Calculated properties

Crystal & Space group & Method & Refractive index at long wavelengths & Electronic permittivity & Refractive index at 589 nm & Birefringence at long wavelengths & Birefringence at 589 nm & Abbe number \\
\hline
PuPO4 & P21/c & r²SCAN shifted to the HSE06 gap & 1.81 & 3.29 & 1.84 & 0.027 & 0.025 & 44 \\
HoTl$_{3}$I$_{6}$ & C2, #5 & r²SCAN+rVV10 shifted to the HSE06 gap & 2.20 & 4.85 & 2.33 & 0.101 & 0.130 & 12 \\
Ca3Fe2W2O12 & R3m & r²SCAN+U shifted to the HSE06 gap & 2.19 & 4.79 & 2.29 & 0.038 & 0.049 & 15 \\
C$_{24}$H$_{20}$Cl$_{2}$O$_{2}$ & P-1, #2 & r²SCAN+rVV10 shifted to the HSE06 gap & 1.82 & 3.32 & 1.88 & 0.284 & 0.341 & 18 \\